Simulation summary

## a single Mo adatom on Cu(100) with Mo in a quarter of its top layer
transition-state theory on PBEsol results
remark: not checked against measurements; a lower route may have been missed; the added element's arrangement is assumed
hop frequency per pathway in the easiest direction at 25 °C: 1.9e-05 s⁻¹
hop frequency per pathway in the easiest direction at 100 °C: 0.063 s⁻¹
hop frequency per pathway in the easiest direction at 250 °C: 650 s⁻¹
hop frequency per pathway in the easiest direction at 400 °C: 110000 s⁻¹

## single Ru adatom on Ru(0001) with 25% of the surface-layer atoms replaced by Pb
transition-state theory on RPBE with PBEsol's prefactor results
remark: not checked against measurements; the adatom is metastable, as it's lower once it enters or rearranges the surface; the added element's arrangement is assumed
hop frequency per pathway in the easiest direction at 25 °C: 2.4e-07 s⁻¹
hop frequency per pathway in the easiest direction at 100 °C: 0.0017 s⁻¹
hop frequency per pathway in the easiest direction at 250 °C: 45 s⁻¹
hop frequency per pathway in the easiest direction at 400 °C: 12000 s⁻¹